According to r2SCAN+rVV10//rev-vdW-DF2, the dissociation of SiCl2OC(CH3)(CHC(CH3)(O))* into SiClOC(CH3)(CHC(CH3)(O))* and Cl* on Ru/Si-terminated RuSi(110) (CsCl structure) (remark: not checked against measurements) has a reaction energy with each species adsorbed separately of 0.64 eV.
According to optB88-vdW//r2SCAN+rVV10, the reaction MoOCl4 → MoOCl3* + Cl* on dehydrated amorphous SiO2 with 1.4 free OH groups per nm² and strained, exposed Si atoms (1.45 nm² supercell) (remark: not checked against measurements; one patch of a glass that a learned potential made; the slab has a lower form) has a final-state energy with products adsorbed, relative to reactants at infinite separation of -2.91 eV.
According to rev-vdW-DF2//r2SCAN+rVV10, the etch step *Rh + *Br → RhBr(g) (the Rh is an adatom, and takes Br from the terrace) on Rh(111) with 1.0 Br/nm² on the terrace (0.99 nm² surface cell) (remark: not checked against measurements; its electronic state is in doubt; r2SCAN+rVV10's magnetism here may be an artefact; the open-shell product is less sure) has an E_rxn to the isolated products of 4.45 eV and a product desorption energy of 4.48 eV.
According to optB88-vdW//rev-vdW-DF2, the reaction MoHI3* → MoI3* + H* on Mo(110) (remark: this method puts whole depositions too far uphill; a bond is so stretched that an adsorbate may be little more than its pieces) has a reaction energy with each species adsorbed separately of -0.11 eV.
At the RPBE//rev-vdW-DF2 level, the reaction star-C4* → CCC* + C* on Ru(10-15) (star-C4: three bare carbon atoms around a fourth) (remark: not checked against measurements) shows a reaction energy with each species adsorbed separately of -1.13 eV.
At the HSE06-D3(BJ)//r2SCAN+rVV10 level, the reaction SiH2Cl* + H* → SiH2* + HCl(g) (elimination from an adsorbed fragment; the group's Cl leaves with the other site's H, and its Si atom bonds to that site) at two neighbouring atoms of a step's edge (Si-SiH2Cl and Si-H) on stepped 4H-SiC(000-1) surface with bilayer steps, H-terminated except at the reaction site (2.62 nm² surface cell) (remark: not checked against measurements) shows an energy of reaction to the separated products of 2.40 eV, a ΔE(ads. products), pre-desorption reaction energy of 2.09 eV and a desorption energy of the gaseous product of 0.31 eV.
At the optB88-vdW//rev-vdW-DF2 level, cleavage of oxygen from surface-bound MoOI, with MoI and O both staying adsorbed, on tetragonal MoSi2(112) terminated by silicon (remark: this method puts whole depositions too far uphill) shows a reaction energy with each species adsorbed separately of -0.05 eV.
According to r2SCAN+rVV10, the reaction [C4H12NSi]* + Mo(C6H6)2 → [C4H12NSi]Mo(C6H6)* + C6H6 at a full inhibitor layer of bis(dimethylamino)dimethylsilane (bound by SiMe2(NMe2)2 + H* → SiC4H12N* + C2H7N; 1.8 per nm²) on amorphous Al2O3 with 7.2 OH per nm² (1.11 nm² cell) (remark: not checked against measurements; a structure isn't fully relaxed; one patch of a glass that a learned potential made; the slab has a lower form) has an E(separated products) − E(separated reactants) of 1.71 eV.
At the rev-vdW-DF2 level, the dissociation of Al(CH3CH(CH2)CH3)2Br* into Al(CH3CH(CH2)CH3)2* and Br* on Al-terminated γ-TiAl(110) (remark: this method puts whole depositions too far uphill) shows a reaction energy with each species adsorbed separately of 0.06 eV.
According to RPBE//rev-vdW-DF2, scission of CH3CNCH3* into CH3NCCH2* and H* on Si-terminated MnP-type RhSi(011) (cell axes ordered b < a < c) (remark: not checked against measurements) has a reaction energy with each species adsorbed separately of 0.41 eV.
At the r2SCAN+rVV10//rev-vdW-DF2 level, the reaction CH2CHCCH* → CHCHCCH* + H* on Co/Si-terminated CoSi2(110) (remark: not checked against measurements) shows a reaction energy with each species adsorbed separately of -0.31 eV.
According to rev-vdW-DF2, the CoSi(100) surface reaction SiI2N(C(CH3)(NCH(CH3)2))(CH(CH3)2) → SiIN(C(CH3)(NCH(CH3)2))(CH(CH3)2) + I (Co/Si termination, all species adsorbed) (remark: not checked against measurements) has a reaction energy with each species adsorbed separately of -0.56 eV.
According to r2SCAN+rVV10//rev-vdW-DF2, the reaction Ru(Me-amd)(CO)* → Ru(CO)* + Me-amd* on Al-terminated RuAl(100) (Me-amd: N,N'-dimethylacetamidinate) (remark: this method puts whole depositions too far uphill) has a reaction energy with each species adsorbed separately of 0.27 eV.
According to r2SCAN+rVV10, the reaction [C5H7O2]* + HfCl4 → Cl* + [C5H7O2]HfCl3* at a full inhibitor layer of acetylacetone (enol) (bound by Hacac → C5H7O2* + ½ H2; 3.4 per nm²), less one molecule per cell, on bare TiN(100) surface (1.78 nm² supercell) (remark: not checked against measurements; in the adsorbed product the ligand only bridges to the surface) has a final-state energy with products adsorbed, relative to reactants at infinite separation of -1.63 eV.
At the rev-vdW-DF2 level, the reaction Al(CH3)* + H* → Al* + CH4* on Al/Rh-terminated RhAl(110) (remark: this method puts whole depositions too far uphill) shows a reaction energy with each species adsorbed separately of 0.73 eV.
At the r2SCAN+rVV10//rev-vdW-DF2 level, CHCCCH2CHC* dissociation into CCHCH2CC* and CH* on Ir(111) (remark: not checked against measurements) shows a reaction energy with each species adsorbed separately of -0.25 eV.
According to RPBE//rev-vdW-DF2, the reaction SiCl3OCH(CH3)2* → CH3CH(CH3)O* + SiCl3* on Si-terminated C54-TiSi2(111) (remark: not checked against measurements) has a reaction energy with each species adsorbed separately of 0.11 eV.
According to r2SCAN+rVV10//rev-vdW-DF2, the reaction CH3* + O* → CH2* + OH* on Pt(111) (remark: not checked against measurements) has a reaction energy with each species adsorbed separately of 0.13 eV.
At the RPBE//r2SCAN+rVV10 level, the etch step (*Ge)(*GeF)(*Si)SiF + H(g) → (*Ge)(*Si)SiHF + *GeF• (H• breaking the Si-Ge dimer bond, from the Si side) on Si0.5Ge0.5(100) 2×1 with a single F bonded to each dimer atom (site with one Si atom initially bonded to one F (1.59 Å), one Si (2.36 Å) and two Ge (2.39, 2.47 Å), 1.22 nm² surface cell) (remark: not checked against measurements; one random arrangement of the alloy) shows an E(product) − E(separated reactants) of -1.60 eV.
According to PBE0-D3(BJ) on r2SCAN+rVV10 geometries, the reaction Si-O + H2O → Si-OH + H-O of one molecule with one Si-O bond in BSG dielectric containing four boron atoms per 15 silicon atoms (represented by Si30B8O72) (at one 1.63 Å bond picked for a low transition state and for a low product, with the attacked Si bonded to 4 O, and the leaving O to 1 B and 1 Si at an angle of 137° to the bond) (remark: the same calculation in r2SCAN+rVV10 missed its lab check on reaction energies; the glass is a bond-switching model) has a product-state energy with the free molecule plus empty glass as the zero of energy (negative = more stable) of -0.75 eV.
According to optB88-vdW//rev-vdW-DF2, conversion of the ring species cyclo[CCH2CH2CHCHCHCH2CH]* to cyclo[CCCH2CH2CHCHCHCH2]* with release of H* onto Al/Ir-terminated IrAl(110) (remark: not checked against measurements) has a reaction energy with each species adsorbed separately of -0.65 eV.
According to r2SCAN+rVV10, the reaction OctPO3H2 → C8H18O3P* + H* (by O-H scission; OctPO3H2 = octylphosphonic acid) on bare W(110) (1.48 nm² cell) (remark: not checked against measurements) has a final-state energy with products adsorbed, relative to reactants at infinite separation of -4.16 eV.
According to r2SCAN+rVV10, the reaction Ru(tmm)(CO)3 → Ru(tmm)(CO)2* + CO (Ru(tmm)(CO)3 = tricarbonyl(trimethylenemethane)ruthenium) at a full inhibitor layer of bis(dimethylamino)dimethylsilane (bound by SiMe2(NMe2)2 + H* → SiC4H12N* + C2H7N; 1.9 per nm²) on disordered RuO2 layer on Ru(0001), with 3.8 OH per nm² (a model of ruthenium's native oxide) (1.57 nm² cell) (remark: not checked against measurements; one patch of a glass that a learned potential made) has an E(separated products) − E(separated reactants) of 1.10 eV.
According to r2SCAN+rVV10//rev-vdW-DF2, the bond-breaking step that turns adsorbed Al(CH3)2Cl2 into adsorbed Al(CH3)2Cl plus chlorine adatom on Al/Sc-terminated Al3Sc(111) (remark: this method puts whole depositions too far uphill) has a reaction energy with each species adsorbed separately of -0.42 eV.
According to rev-vdW-DF2, the reaction cyclo[CH(SiCl)CHCHCHCH]* → cyclo[CH(Si)CHCHCHCH]* + Cl* on Si-terminated IrSi(011) (axes b < a < c) (remark: not checked against measurements) has a reaction energy with each species adsorbed separately of 0.12 eV.
At the r2SCAN on r2SCAN+rVV10 geometries level, the reaction Hf-O + CH3OH → Hf-OCH3 + H-O of one molecule with one Hf-O bond in non-crystalline HfO2 (at one 2.4 Å bond chosen for a low-lying TS, where the attacked Hf has 6 O neighbors and the leaving O has 4 Hf, at 88°, 122° and 132° to the bond) (remark: the same calculation in r2SCAN+rVV10 missed its lab check on reaction energies; a learned potential made the glass; other bonds change too; the search is unsure in glasses with a metal; the attacked bond doesn't fully break) shows a product-state energy with the free molecule plus empty glass as the zero of energy (negative = more stable) of 1.07 eV.
At the rev-vdW-DF2 level, Ta(CH3O)(ads) + H(ads) → Ta(ads) + CH3OH(ads) on Al-terminated Al3Ta(110) (remark: this method puts whole depositions too far uphill) shows a reaction energy with each species adsorbed separately of 1.39 eV.
At the RPBE//rev-vdW-DF2 level, the reaction CH2CHO* → CHCHO* + H* on Cu(111) (remark: not checked against measurements) shows a reaction energy with each species adsorbed separately of 0.37 eV.
According to RPBE//rev-vdW-DF2, the reaction SiCl2F* → SiClF* + Cl* on Si-terminated PtSi(011) (axes b < a < c) (remark: not checked against measurements) has a reaction energy with each species adsorbed separately of -0.18 eV.
At the rev-vdW-DF2 level, the reaction Ta(N(CH3)2)4N* → Ta(N(CH3)2)4* + N* on N-terminated ε-TaN(10-11) (remark: this method puts whole depositions too far uphill) shows a reaction energy with each species adsorbed separately of 0.51 eV.
According to optB88-vdW//rev-vdW-DF2, SiH3Br(a) → SiH2Br(a) + H(a) on the Si-terminated (10-12) face of TaSi2 (remark: not checked against measurements) has a reaction energy with each species adsorbed separately of -0.78 eV.
At the rev-vdW-DF2 level, the surface step WF6* + SiCl3* → WF5* + SiCl3F* on the silicon-terminated (112) face of tetragonal WSi2 (remark: this method puts whole depositions too far uphill) shows a reaction energy with each species adsorbed separately of 0.01 eV.